DFT results

Calculations on Ag3Sb (Pmmn) with r2SCAN meta-GGA yield a shortest Ag–Ag distance of 2.93 Å and a minimum Ag–Sb interatomic distance of 2.98 Å.

Calculations on ZnAu5Ag4 (P4/mmm) with r2SCAN meta-GGA yield a minimum Au–Zn interatomic distance of 2.72 Å and a minimum Ag–Au interatomic distance of 2.91 Å.

Calculations on Heusler InNi2Mg (Fm-3m) with r2SCAN meta-GGA yield a minimum Mg–Ni interatomic distance of 2.65 Å and a minimum Ni–In interatomic distance of 2.65 Å.

With r2SCAN meta-GGA, we obtain for OsSr3NaO6 (R-3c) a minimum Os–O interatomic distance of 1.98 Å, a minimum Na–O interatomic distance of 2.37 Å and a minimum Sr–O interatomic distance of 2.53 Å.

Calculations on Ca2Rh2CuSi3 (Amm2) with r2SCAN meta-GGA yield a minimum Cu–Si interatomic distance of 2.32 Å, a minimum Rh–Si interatomic distance of 2.38 Å, a shortest Si–Si distance of 2.39 Å, a minimum Ca–Si interatomic distance of 3.03 Å and a minimum Ca–Cu interatomic distance of 3.06 Å.

With r2SCAN meta-GGA, we obtain for KAu2F7 (C2/c) a minimum Au–F interatomic distance of 1.91 Å and a minimum K–F interatomic distance of 2.67 Å.

With r2SCAN+U, we obtain for CrNiBi2O6 (P2_1/c) a minimum Cr–O interatomic distance of 1.96 Å, a minimum Ni–O interatomic distance of 2.06 Å and a minimum Bi–O interatomic distance of 2.25 Å.

With r2SCAN meta-GGA, we obtain for Ca3Cu8Zn (R3m) a shortest Cu–Cu distance of 2.51 Å, a minimum Cu–Zn interatomic distance of 2.83 Å and a minimum Ca–Cu interatomic distance of 2.85 Å.

With r2SCAN meta-GGA, we obtain for Pt4PdCa2Ge3 (P-4m2) a minimum Pt–Ge interatomic distance of 2.38 Å, a minimum Pd–Pt interatomic distance of 2.65 Å and a minimum Ca–Pt interatomic distance of 3.06 Å.

Calculations on Rh2Na2GeO6 (C2/m) with r2SCAN meta-GGA yield a minimum Ge–O interatomic distance of 1.91 Å, a minimum Rh–O interatomic distance of 2.04 Å and a minimum Na–O interatomic distance of 2.38 Å.

Calculations on RhInF6 (C2/m) with r2SCAN+rVV10 yield a minimum Rh–F interatomic distance of 1.97 Å and a minimum In–F interatomic distance of 2.05 Å.

With r2SCAN+U+rVV10, we obtain for CsTlCo2Cl6 (C2/c) a minimum Co–Cl interatomic distance of 2.23 Å, a minimum Tl–Cl interatomic distance of 3.06 Å and a minimum Cs–Cl interatomic distance of 3.51 Å.

With r2SCAN meta-GGA, we obtain for MgRhP (Pnma) a minimum Rh–P interatomic distance of 2.39 Å and a minimum Mg–P interatomic distance of 2.72 Å.

With r2SCAN meta-GGA, we obtain for RhPt2 (P-3m1) a minimum Rh–Pt interatomic distance of 2.73 Å.

With r2SCAN+rVV10, we obtain for Zn2SbBr (I-42d) a minimum Zn–Sb interatomic distance of 2.54 Å and a minimum Zn–Br interatomic distance of 2.71 Å.

With r2SCAN+rVV10, we obtain for Pa2LiBr11 (Ibam) a minimum Pa–Br interatomic distance of 2.63 Å and a minimum Li–Br interatomic distance of 2.67 Å.

Calculations on CaCu3Al2 (Cmmm) with r2SCAN meta-GGA yield a shortest Cu–Cu distance of 2.52 Å, a minimum Cu–Al interatomic distance of 2.55 Å and a minimum Ca–Cu interatomic distance of 2.99 Å.

Calculations on Sr2Ga7Al (P-4m2) with r2SCAN meta-GGA yield a shortest Ga–Ga distance of 2.52 Å, a minimum Ga–Al interatomic distance of 2.64 Å and a minimum Sr–Ga interatomic distance of 3.36 Å.

With r2SCAN+rVV10, we obtain for BiRb2CsI6 (R3) a minimum Bi–I interatomic distance of 3.08 Å, a minimum Rb–I interatomic distance of 3.59 Å and a minimum Cs–I interatomic distance of 3.67 Å.

Calculations on MoPt6Al (P4/mmm) with r2SCAN meta-GGA yield a minimum Mo–Pt interatomic distance of 2.77 Å, a minimum Pt–Al interatomic distance of 2.77 Å and a shortest Pt–Pt distance of 2.77 Å.

With r2SCAN meta-GGA, we obtain for Li2Au2GaGe (P-6m2) a minimum Au–Ga interatomic distance of 2.57 Å, a minimum Au–Ge interatomic distance of 2.57 Å and a shortest Li–Li distance of 2.81 Å.

Calculations on In3Y4 (R-3) with r2SCAN meta-GGA yield a minimum Y–In interatomic distance of 3.18 Å and a shortest Y–Y distance of 3.31 Å.

Calculations on W2AlCuO8 (P2/c) with r2SCAN meta-GGA yield a minimum W–O interatomic distance of 1.80 Å, a minimum Al–O interatomic distance of 1.89 Å and a minimum Cu–O interatomic distance of 2.01 Å.

With r2SCAN meta-GGA, we obtain for Al5La (P6/mmm) a shortest Al–Al distance of 2.71 Å and a minimum La–Al interatomic distance of 3.26 Å.